DFT results

AuCu3-type ScGa3, partner: Mg(0001), face: (1 1 1) by r2SCAN => r2SCAN work of adhesion to Mg(0001) 1.42 J/m2
Ga3AlP4 [I-42m], partner: Mg(0001), face: (1 0 2) by r2SCAN => r2SCAN work of adhesion to Mg(0001) 0.90 J/m2, wetting ratio Wad/2γ with Mg(0001) (r²SCAN) 0.74, r2SCAN interface energy with Mg(0001) 0.66 J/m2
Sc6SiS4 [Cmcm] by r2SCAN => r2SCAN work of adhesion to Mg(0001) 1.24 J/m2, wetting ratio Wad/2γ with Mg(0001) (r²SCAN) 1.017
L12 yttrium trialuminide [Pm-3m], partner: Mg(0001), face: (1 1 1) by r2SCAN => r2SCAN work of adhesion to Mg(0001) 1.63 J/m2, wetting ratio Wad/2γ with Mg(0001) (r²SCAN) 1.333, r2SCAN interface energy with Mg(0001) 0.26 J/m2